{"compound": "NbSiC₂", "space_group": "No. 115", "method": "DFT-PBEsol", "formation energy [eV atom⁻¹]": 0.08}
{"compound": "ordered Sc₀.₅Ga₀.₅N", "space_group": "No. 156", "method": "DFT-PBEsol", "formation energy [eV atom⁻¹]": -1.14}
{"compound": "SnSi5", "space_group": "I-4m2", "method": "DFT (r2SCAN)", "formation energy [eV atom⁻¹]": 0.10}
{"compound": "TiZr₂N₃", "space_group": "No. 139", "method": "DFT-PBEsol", "formation energy [eV atom⁻¹]": -1.91}
{"compound": "Hf2TiNbN4", "space_group": "I-4m2", "method": "r2SCAN+rVV10+SOC", "remark": "doubtful: it includes the strain energy of another functional's geometry", "formation energy [eV atom⁻¹]": -1.78}
{"compound": "IrRhAg2", "space_group": "P3m1", "method": "DFT (r2SCAN)", "formation energy [eV atom⁻¹]": 0.17}
{"compound": "VWCS", "space_group": "No. 160", "method": "LAK", "formation energy [eV atom⁻¹]": -0.31}
{"compound": "HfTaN2", "space_group": "P-3m1", "method": "DFT (r2SCAN)", "formation energy [eV atom⁻¹]": -1.22}
{"compound": "W₂PtAl₅", "space_group": "No. 123", "method": "DFT-PBE", "remark": "doubtful: it includes the strain energy of another functional's geometry", "formation energy [eV atom⁻¹]": -0.15}
{"compound": "ZrNb₂C₃", "space_group": "No. 164", "method": "DFT (LDA)", "remark": "doubtful: it includes the strain energy of another functional's geometry", "formation energy [eV atom⁻¹]": -0.77}
{"compound": "CoAgAl₂", "space_group": "No. 225", "method": "DFT-PBE", "formation energy [eV atom⁻¹]": -0.17}
{"compound": "KLi3I4", "space_group": "Pm-3m", "method": "PBE+D3(BJ)", "formation energy [eV atom⁻¹]": -1.49}